First-principles data

DFT (PBEsol) run on a-Mo54Si36O10, melt-quench model (remark: a learned potential made the glass) finished: typical nearest O–O distance = 2.48 angstrom, typical nearest-neighbor distance d_NN from O sites to Si atoms = 1.81 angstrom, typical nearest-neighbor distance d_NN from O sites to Mo atoms = 2.04 angstrom, typical nearest Si–Si distance = 2.53 angstrom, typical nearest-neighbor distance d_NN from Si sites to Mo atoms = 2.47 angstrom, typical nearest Mo–Mo distance = 2.62 angstrom
DFT (PBEsol) run on Ta2N (#164), randomly distributed O_N substitutional defects, defect-to-lattice-site ratio 3.0:100, corresponding to 9% of the nitrogen positions finished: typical nearest-neighbour O–O separation = 4.53 angstrom, typical interatomic distance from oxygen to the closest nitrogen atom = 3.04 angstrom, typical interatomic distance from oxygen to the closest tantalum atom = 2.19 angstrom, typical nearest-neighbour N–N separation = 3.06 angstrom, typical interatomic distance from nitrogen to the closest tantalum atom = 2.15 angstrom, typical nearest-neighbour Ta–Ta separation = 2.94 angstrom